DFT results

Crystal	Space group	System	Theory	Density of states within about 0.4 eV of the Fermi level [states/eV per atom]
MoPt9In2	P4/mmm	neutral V_Pt (site 3 of 4), calculated in a cell of 24 atoms	TPSS	0.641
RhIn6	P4/mmm	-	hybrid DFT (HSE06)	0.402